{"compound": "α-quartz silicon(IV) oxide", "system": "As-on-Si substitution neighboring a B-on-Si substitution, charge -1, spin 1/2, about C1 symmetry, nucleus: O with 1 B at 1.49 Å and 1 As at 1.77 Å, 1.77 Å from the atom with the most spin", "method": "HSE06 hybrid DFT", "remark": "this charge is never the stable one", "oxygen-17 hyperfine interaction tensor eigenvalue closest to zero [MHz]": -14.4, "intermediate-magnitude principal value of the ¹⁷O hyperfine tensor [MHz]": -15.2, "largest-magnitude principal value of the ¹⁷O hyperfine tensor [MHz]": -169, "core-polarization contribution to the ¹⁷O isotropic hyperfine coupling constant [MHz]": 42.3}
{"compound": "monoclinic hafnium dioxide", "system": "Ni at an interstitial site, charge +3, spin 1/2, about C1 symmetry, nucleus: O with 1 Ni at 1.83 Å and 3 Hf at 2.18 to 2.22 Å, 1.83 Å from the atom with the most spin, the lower in isotropic coupling's size of 2 such", "method": "HSE06 hybrid DFT", "oxygen-17 hyperfine interaction tensor eigenvalue closest to zero [MHz]": 4.98, "intermediate-magnitude principal value of the ¹⁷O hyperfine tensor [MHz]": -6.14, "largest-magnitude principal value of the ¹⁷O hyperfine tensor [MHz]": -11.3, "core-polarization contribution to the ¹⁷O isotropic hyperfine coupling constant [MHz]": -3.30}